Simulation summary

the aqueous cleavage of the Si-N bond of Si(NH2)2F-NHSiH3 (a cluster model of silicon nitride) by HO2⁻ (keeping its O-O bond), 3 further explicit waters, etchant at 1 mol/L, associative path by PBE0-D3(BJ)/SMD//B3LYP-D4 (remark: this method missed its lab check; in ωB97M-V/SMD it lies below a neighboring minimum, so is no barrier from that side) -> ΔG of TS2 vs. separated reactants (H transfer, 25 °C) 20.0 kJ/mol
gaseous CH2FI, name: fluoroiodomethane by B2GP-PLYP-D3(BJ)//ωB97X-D3(BJ) (remark: not checked against measurements) -> adiabatic EA (anion relaxes to weakly associated fragments) 1.00 eV
α-quartz O₂Si, C–C complex (C_O–C_O), net charge 0 e by r2SCAN -> mean QTAIM charge q(O) of 2 atoms 3.1 Å from the centre of the defect -1.62 e, atoms-in-molecules (AIM) charge of one oxygen atom 3.3 Å from the defect's center -1.62 e, mean QTAIM charge q(O) of 2 atoms 3.7 Å from the centre of the defect -1.62 e, atoms-in-molecules (AIM) charge of one oxygen atom 4.0 Å from the defect's center -1.62 e, atoms-in-molecules (AIM) charge of one oxygen atom 4.3 Å from the defect's center -1.61 e, atoms-in-molecules (AIM) charge of one silicon atom 4.7 Å from the defect's center 3.23 e
gas-phase reaction As(NiPr2)3 → AsH(NiPr2)2 + iPrN=CMe2 by transition-state theory on PBE0-D3(BJ) (remark: not checked against measurements) -> log10 of the high-pressure-limit rate constant in s⁻¹ at 200 °C -14.4, log10 of the high-pressure-limit rate constant in s⁻¹ at 300 °C -9.5, log10 of the high-pressure-limit rate constant in s⁻¹ at 400 °C -6.0
O at an interstitial site in amorphous In-Ga-Zn oxide (In:Ga:Zn = 1:3:6 at. ratio), at a site where it rests at charge 0 as a peroxide ion, with O bonded to Ga at 1.93 Å, Ga at 1.95 Å, and O bonded to Zn at 1.97 Å, Zn at 2.05 Å, Fermi level at the conduction band minimum, against ½O2 by r2SCAN (remark: a learned potential made the glass; not checked against measurements, and a related check on crystals missed; one site in one model) -> E_form, charge state 0 0.78 eV, E_form, charge state -2 -1.22 eV
a free-standing (011) film of 8 cation layers cut from polar orthorhombic (Pca21) HfO2, polar axis c, with 1 × (Cl⁻ added on the positive face and H⁺ added on the negative face) per 37 Å² cell by r2SCAN+rVV10 (remark: not checked against measurements; sensitive to the arrangement of H) -> E_vac(P+ face) − E_vac(P− face) 2.72 eV
bare W(110) slab, reaction Ta(NMe2)5 → Ta(NMe2)4* + NMe2* (Ta(NMe2)5 = pentakis(dimethylamido)tantalum) at a full inhibitor layer of acetic acid (bound by AcOH → C2H3O2* + ½ H2; 7.4 per nm²), less one molecule per cell,, 10 Pa gas pressure, 1.48 nm² cell by transition-state theory on optB88-vdW//r2SCAN+rVV10 (remark: not checked against measurements; from a constrained structure, not a true saddle; the inhibitors move aside, over an unknown barrier; with estimated vibrations) -> Arrhenius Ea of the reaction from the adsorbed state at 250 °C 6.64 eV, log10[k(250 °C)/s⁻¹] for the adsorbed precursor state reacting -54.4, log10 of the reactive uptake coefficient at 250 °C -67.4
non-crystalline In-Zn oxide of metal composition In:Zn = 1:1, Zn atom (bonded to 4 O at 1.93 to 2.06 Å), undefected host, quenched structure no. 3 by LAK on r2SCAN geometries (remark: such values missed their lab check; a learned potential made the glass) -> ⁶⁷Zn C_Q -15.2 MHz
Si, Rh interstitial defect (Rhᵢ), charge -1, atom: Rh with 10 Si at 2.37 to 3.00 Å, part of the defect by r2SCAN ΔSCF (remark: such values missed their lab check, which had only other elements; one k-point can split like atoms by about 0.3 eV) -> Rh 3d core-level binding energy shift relative to substitutional Rh on the Si site in charge state -1 -0.80 eV, initial-state contribution to the Rh 3d core-level shift relative to substitutional Rh on the Si site in charge state -1 -0.68 eV, final-state screening term in ΔEB(Rh 3d) relative to Rh_Si(q = -1) -0.12 eV
P_Si at the (011) twin boundary of MnP-type NiSi, energetically preferred site, 0.66 nm² of boundary area per solute atom by r2SCAN -> shortest P–Ni interatomic distance involving the solute 2.18 Å, shortest P–Si interatomic distance involving the solute 2.64 Å, Bader charge of solute P -0.34 e, Voronoi volume of the P solute 12.0 Å^3
gas-phase ligand exchange between BCl₃ and SiH₂Cl₂ to form BHCl₂ and SiHCl₃ by PBE0-D3(BJ)//ωB97X-D3(BJ) (remark: not checked against measurements) -> ΔHr(T = 298 K) -18.5 kJ/mol
the (30-31)[1-210] symmetric tilt grain boundary in hcp Os by LAK + Landauer transport (remark: the same calculation in r2SCAN missed its lab check) -> resistance-area product 1.17 fΩ m², R̄ 57.0 %, Landauer G/A 0.4864 ×10¹⁵ S/m²
H₃O⁺-mediated Ga–P bond hydrolysis in Ga(OH)₂(H₂O)–PH₂ (GaP cluster model) in aqueous solution, hydrolysis reaction, 2 additional explicit waters, etchant concentration 1 mol/L by ωB97M-V/C-PCM//B3LYP-D4 (remark: this method missed its lab check; includes the metal's uptake of water; the metal may hold too few waters) -> reactant-complex free energy at 25 °C, referenced to the free reactants -39.5 kJ/mol, Gibbs energy of the first transition state relative to the separated reactants (3 H transfers, 25 °C) 32.6 kJ/mol, Gibbs energy ΔG of the post-reactive complex relative to the reactants at infinite separation (25 °C) -24.1 kJ/mol
*SiClCH₃ → *SiCH₃ + *Cl on t-MoSi₂(112) (tetragonal phase, Si-terminated) by harmonic transition-state theory on rev-vdW-DF2 (remark: this method missed its lab check on barriers) -> 200 °C forward rate constant, log10(k/s⁻¹) 9.3, 300 °C forward rate constant, log10(k/s⁻¹) 9.8, 400 °C forward rate constant, log10(k/s⁻¹) 10.2
Mo(CH2CHCH2)Cp(CO)2 adsorbed on Mo(110) precovered with 4.6 NH per nm², simulation cell of 1.75 nm² in the surface plane by rev-vdW-DF2 -> longest C–C bond in the adsorbed species 1.51 Å, longest C-O bond length in the adsorbate 1.38 Å
Ir substituted at the W position in non-crystalline WN, sample mean, one value per site by r2SCAN (remark: a learned potential made the glass) -> electrons lost by Ir according to Bader charge analysis 0.28 e, volume assigned to iridium by Bader partitioning of the charge density 16.1 Å^3, atomic magnetic moment of Ir 0.0 μ_B, distance from Ir to its nearest neighbor 2.01 Å
zinc and tantalum co-doped zinc blende GaN, 8.33 at.% Zn and 4.17 at.% Ta on the cation sublattice, zero pressure, one Ga₄₂Zn₄Ta₂N₄₈ SQS by r2SCAN+rVV10 -> volume per cation site 23.00 Å^3
clean TiN (100) facet, reaction SiMe3(NMe2) → SiMe3* + NMe2* (SiMe3(NMe2) = (dimethylamino)trimethylsilane), 10 Pa gas pressure, 1.16 nm² cell by transition-state theory on rev-vdW-DF2//r2SCAN+rVV10 (remark: this method missed its lab check on sticking probabilities; the product can fall back, so it assumes a further step that takes 1 s; with estimated vibrations) -> log10 of the net turnover frequency in s⁻¹ at 150 °C, neglecting competing reactions -12.8, log10 of the net turnover frequency in s⁻¹ at 250 °C, neglecting competing reactions -13.5, log10 of the net turnover frequency in s⁻¹ at 350 °C, neglecting competing reactions -13.9, log10 of the net turnover frequency in s⁻¹ at 450 °C, neglecting competing reactions -14.2
BCl3 adsorbed on bare amorphous InGaZnO4, coverage 0.86 per nm², reacted: split into BCl2 (on O and Zn) and Cl (on Ga), 1 B-Cl bond opened by r2SCAN+rVV10 (remark: not checked against measurements; one small patch, and a learned potential made the glass; other products may be lower) -> reactive adsorption energy from the gas (negative if exothermic) -3.30 eV
aqueous oxidation of the Si-H bond of Si(SiH3)3-H (a cluster model of silicon) by H2O2 with H3O⁺, 1 mol dm⁻³ preassociated etchant, 3 further water molecules treated explicitly, oxidation in one elementary step by ωB97M-V/SMD//B3LYP-D4 (remark: this method missed its lab check; probably too high, as this functional overestimates saddles with a long O-O bond) -> electronic energy of the transition state relative to the separated reactants (Si-O forms, H-O forms, Si-H breaks, O-O breaks and 2 H transfers) 98.6 kJ/mol
gaseous Nb(NH2)2, name: diamidoniobium by r2SCAN-D4//ωB97X-D3(BJ) (remark: not checked against measurements) -> vertical ionization potential 6.73 eV, adiabatic ionization potential 6.27 eV, vertical electron affinity 0.17 eV, adiabatic electron affinity 0.23 eV, anion vertical detachment energy 0.22 eV
bond scission of adsorbed CH₂C(CH₂)O that gives CH₂C(CH)O* and H* on iridium (111) by rev-vdW-DF2 -> breaking C-H bond distance at the TS 1.50 Å, TS imaginary mode frequency with a frozen slab (absolute value) 733 cm^-1, Bader charge on the adsorbate in the transition state (net) -0.29 e, zero-point energy correction to the forward activation energy -0.16 eV
HfO₄Zr in P-1, Gd on the Zr site (Gd_Zr), chemically ordered alloy by HSE06 (remark: the host's gap may be too narrow; not checked against measurements; 4f levels left out) -> (-/+) defect level above the top of the valence band 0.86 eV, (-/+) defect level below the bottom of the conduction band 4.59 eV
amorphous Al₂O₃ surface at a coverage of 7.2 F atoms per nm², surface Al atom (bonded to F and 3 O, and to F of the adsorbate; 3.5 Å below the adsorbate-free surface's top heavy atom) beside reacted MoF6 (turned into F6MoO (with O from the slab, on Al)), θ = 0.90 nm⁻² by r2SCAN ΔSCF on r2SCAN+rVV10 geometries (remark: its lab check passed, but had no case like this; one small patch, and a learned potential made the glass; the surface is metastable, as it has a lower form; its calibration, in a metal, may not carry over; other products may be lower) -> Al 2p3/2 BE (vs. E_vac of the adsorbate-free surface, one-point calibration to experiment) 81.49 eV
gas-phase reaction Bi(OtBu)3 + HF → BiF(OtBu)2 + tBuOH by PBE0-D3(BJ) (remark: not checked against measurements; the saddle lies below the separated products; the reactants first form a complex; the barrier from the reactants' complex may be much higher) -> enthalpy of activation at 298 K (one step, relative to separated reactants) -43.8 kJ/mol, activation entropy at 298 K and 1 bar for a single step, relative to separated reactants -154 J/(mol K)
product complex of the gas-phase reaction Ru(EtCp)(dmpd) + SiH(NH2)3 → RuH(dmpd) + Si(NH2)3(cyclo[C(CH2CH3)CHCHCHCH]), singlet; second reactant: a molecular model of a hydride on nitride; surface modeled: silicon nitride; dmpd: 2,4-dimethylpentadienyl by PBE0-D3(BJ)//ωB97X-D3(BJ) (remark: not checked against measurements) -> 298 K enthalpy referenced to the isolated reactants 63.5 kJ/mol
Cu(111) (clean surface), Br atom (bonded to 3 Cu of the surface; one of 2 alike) of reacted Br2 (split into 2 × Br (on Cu)), θ = 1.14 nm⁻² by r2SCAN ΔSCF on r2SCAN+rVV10 geometries (remark: not checked against measurements; other products may be lower) -> Br 3d5/2 binding energy shift relative to Br bonded to Br in gas-phase Br₂, after adding the work function of the adsorbate-free surface -3.91 eV, ΔBE_initial(Br 3d5/2) vs Br bonded to Br in gas-phase Br₂ (adsorbate-free surface WF added) -0.64 eV, core-hole screening component of the Br 3d5/2 XPS shift relative to Br-bonded Br in gaseous Br₂ after adding the work function of the surface without the adsorbate -3.27 eV
polar orthorhombic (Pca21) HfO2 with Mg on 3.12% of the cation sites and compensating vacancies on 1.56% of the O sites, (111) film at +1% biaxial strain, one quasi-random Hf31MgO63 cell, single domain, axis 1 the long one and 3 along the polarization as counted from fluorite by PBEsol (remark: not checked against measurements) -> piezoelectric charge constant d33,f of a clamped film, perpendicular to the film plane -0.96 pm/V
the reaction RuOF2* → RuOF* + F* on Ru(0001) by rev-vdW-DF2 -> breaking Ru-F bond distance at the TS 2.99 Å, TS imaginary mode frequency with a frozen slab (absolute value) 74 cm^-1, Bader charge on the adsorbate in the transition state (net) -1.17 e, zero-point energy correction to the forward activation energy -0.02 eV
one Sr atom on free-standing pristine monolayer 1T-PtS2, where it lands by r2SCAN+rVV10 (remark: this method missed its lab check) -> out-of-plane distance from the center plane of the sheet 2.78 Å
Co(CO)₃(NO) on the bare p(2×2)-reconstructed Ge(100) surface with buckled dimers, adsorbed without dissociation, 0.78/nm² by r2SCAN+rVV10 -> shortest bond length between an Co atom of the adsorbate and an Ge atom of the surface 2.44 Å, shortest bond length between an N atom of the adsorbate and an Ge atom of the surface 2.04 Å, largest change in Co-N bond length on adsorption 0.250 Å, largest change in N-O bond length on adsorption 0.056 Å, largest change in Co-C bond length on adsorption -0.019 Å
gaseous SiCl3(OCH2CF3), name: trichloro(2,2,2-trifluoroethoxy)silane by r2SCAN-D4//ωB97X-D3(BJ) (remark: not checked against measurements) -> vertical ionization potential 11.03 eV, adiabatic ionization potential 10.55 eV, adiabatic electron affinity 0.87 eV, anion vertical detachment energy 2.95 eV